First-principles data

triclinic PbLu₂F₈ (P1̄) / HSE / net magnetic moment μ 0.00 Bohr magnetons per atom
tetragonal Li₂CN₂ (I4/mmm) / HSE / heat of formation -0.69 eV atom⁻¹
MoI2Cl (Cmcm) / r2SCAN+U / mean atomic volume 37.3 Å^3/atom
triclinic Cs₂Pa(O₂)F₅ (P1) / r2SCAN+rVV10 / mean atomic volume 18.6 Å^3/atom
tetragonal Ag₄VO₄Cl (I4̄) / r2SCAN+rVV10 / ρ 6.04 g cm⁻³ / energy above the convex hull of competing phases 36 meV atom⁻¹ / atomization energy per atom 4.15 eV atom⁻¹
hexagonal Mg₂NiGe (P6₃/mmc) / r²SCAN / ρ 4.43 g cm⁻³ / atomization energy per atom 3.12 eV atom⁻¹ / DOS(E_F) 0.367 per eV per atom
tetragonal Sc₃As₂ (P4/mbm) / r²SCAN / ρ 4.77 g cm⁻³ / energy above the convex hull of competing phases 43 meV atom⁻¹ / atomization energy per atom 4.85 eV atom⁻¹ / DOS(E_F) 0.52 per eV per atom
orthorhombic CsTlTe (Pnma) / GGA-PBE / mean atomic volume 45.6 Å^3/atom
hexagonal Zr₅NiSb₃ (P6₃/mcm) / PET-OMat corrected by r2SCAN / melting enthalpy normalized to the cold crystal's volume 2.73 kJ/cm³
tetragonal YTi₃Se (P4/nmm) / optB86b-vdW / net magnetic moment μ 0.00 Bohr magnetons per atom
tetragonal CdAu₂F₈ (P422) / r²SCAN / theoretical minimum direct band gap 2.14 eV
pseudo-scheelite CsReO₄ / r²SCAN / heat of formation -2.06 eV atom⁻¹; vs expt.: formation enthalpy = -1076 kJ/mol (298 K)
KAlH4 (C2/c) / r²SCAN / electronic part of the relative permittivity at the r²SCAN level 2.61
orthorhombic IrSe₂Br (Pca2₁), start: r²SCAN / G0W0 from r2SCAN / lowest direct QP gap from one-shot GW starting from r2SCAN 1.96 eV / lowest direct bandgap relative to the fundamental bandgap (one-shot GW from r2SCAN) 0.07 eV
trigonal La₂Se₃ (P3̄m1) / DD-r2SCANH with spin-orbit coupling / theoretical band gap 2.88 eV; vs expt.: La2Se3 (I-43d): band gap = 2.3 eV
trigonal Li₂Pt(OH)₆ (P3̄1m) / r2SCAN+rVV10 / mean atomic volume 7.3 Å^3/atom